Pca2_1 HfO2 (101) slab in vacuum (8 cation layers), polarization along c, 1 F⁻ adsorbed on the positive surface and 1 H⁺ on the negative surface per 36 Å² cell by PBEsol on r²SCAN+rVV10 geometries (remark: not checked against measurements; the bare film is only metastable) => formation energy per pair of surface charges from the clean film and HF (negative when energetically favoured) -3.679 eV
free-standing ZrO2 slab (parent phase: tetragonal P42/nmc, orientation: (001), cation layers: 6), indices for (a, b, c) = (3.6, 3.6, 5.2) Å, 2 HF(ads) per 26 Å² on each side by r²SCAN+rVV10 (remark: not checked against measurements; the bare film is only metastable; it may have no barrier to the lower form; only metastable) => ΔE per adsorbed HF with respect to the clean film (negative when adsorption is favored) -1.763 eV
Pca2_1 Hf0.5Zr0.5O2 (011) slab in vacuum (8 cation layers), polar c axis, alternating Hf and Zr planes, 1 O per 37 Å² cell on each surface replaced by 2 F apiece, surfaces labeled by the as-cut polarization by LDA on r²SCAN+rVV10 geometries (remark: not checked against measurements; the film left that phase as it relaxed, and what it became depends on the search; the bare film is only metastable) => ΔE per O → 2 F exchange vs. the bare slab (HF in, H2O out, negative if favorable) -3.091 eV